Computed values

PBEsol run on gallium fluoride (Pm-3m) finished: mean electron effective mass = 0.37 m_e
RPBE run on SSe2Zn3 (P6_3mc) finished: formation energy = -0.7 eV/atom
PET-OMat-S (machine-learned potential) run on N5Sc3Y2 (I4/mmm) finished: volume = 13 Å³/atom
PBE run on (11-20)-oriented cesium oxide surface (R-3m), d_slab = 4.3 Å finished: electron affinity = 1.3 eV; vs expt.: Cs2O (R-3m): electron affinity = 0.6 eV
PBE run on MoTe4W, 2D form finished: work function = 4.5 eV
PBEsol run on Cd3SSe2 (I-4m2), (100) surface, 6.5 Å film finished: ionization energy = 5.7 eV
SevenNet-l3i5 (machine-learned potential) run on AsCs2PZr (Immm) (remark: doubtful: it relaxed to a cell whose proportions differ from the given one's by over 8%) finished: volume = 44 Å³/atom
rSCAN run on (111)-oriented vacancy-ordered double perovskite rubidium hexabromostannate surface (Fm-3m), d_slab = 12.3 Å finished: electron affinity = 4.8 eV
Stillinger-Weber (force field) run on Hg7Se2Te5 (Cm) finished: volume = 32 Å³/atom
MACE-MPA-0 (machine-learned potential) run on COTi2 (R-3m) finished: shear modulus (Hill average) = 117.7 GPa, Young's modulus (Hill average) = 298.2 GPa, elastic constant C11 = 391.3 GPa, elastic constant C12 = 128.8 GPa, elastic constant C13 = 124.3 GPa, elastic constant C33 = 377.9 GPa
PBE run on CuLa4O8Pt (Cmmm) (remark: doubtful) finished: density of states within about 0.4 eV of the Fermi level = 0.329 states/eV per atom, largest spin moment on one atom = 0.000 μB
PBEsol run on (100)-oriented GeNiPtSi surface (Pmn2_1), d_slab = 7.0 Å finished: surface energy = 1.6 J/m2
PBE run on lautite (CuAsS) (Pnma), (001) surface, 10.9 Å film finished: mean distance to the nearest neighbour = 2.243 Å, distance between the film's outermost nuclei = 9.924 Å, shortest distance between two atoms = 2.154 Å
PBEsol run on Ge7Si3 (Cm), Si-site P (next to 3 Ge and 1 Si), 1/9 substitution finished: substitution energy = 0.5 eV
HSE06@PBE run on (100)-oriented Ge2Si surface (C2/m), 5.9 Å layer with hydrogen surface passivation finished: computed band gap = 2.1 eV
HSEsol run on HfS4Si4Zr3 (I4mm) finished: computed gap between filled and empty levels = 0.000 eV
PBEsol run on CoPt (R-3m), (11-20) surface, 6.6 Å film finished: density of states within about 0.2 eV of the Fermi level = 1.251 states/eV per atom, spin polarisation near the Fermi level = -60.61 %, largest spin moment on one atom = 2.003 μB
PET-OMat-S+D3(BJ) (machine-learned potential) run on 2H-gallium antimonide finished: volume = 29 Å³/atom
PET-OMat-S (machine-learned potential) run on yttrium scandate (R3c), neutral Y vacancy, 30-atom cell, μi = μi(pure element) finished: formation energy = 12.7 eV
PBE run on A15 Nb3Ge (Pm-3n), neutral H interstitial, 32-atom cell (remark: doubtful) finished: density of states within about 0.4 eV of the Fermi level = 0.938 states/eV per atom
vdW-DF-C09 run on (110)-oriented zinc-blende gallium arsenide surface, d_slab = 12.1 Å finished: electron affinity = 3.9 eV; vs expt.: electron affinity = 4.07 eV (single crystal, (110) face, photoelectric threshold minus gap)
LDA run on Sn2AsBr (Pmn21), sheet, 1 layer finished: ionization energy = 5.4 eV
r2SCAN run on C2SiW (R3m), Si-site B, 1/7 substitution finished: substitution energy = 1.3 eV
r2SCAN run on AgCl5Li4 (I4/mmm), Cl-site Se (next to 1 Ag and 5 Li), 20% Se-doped (remark: doubtful) finished: net spin moment of the cell = 0.315 μB, largest spin moment on one atom = 0.168 μB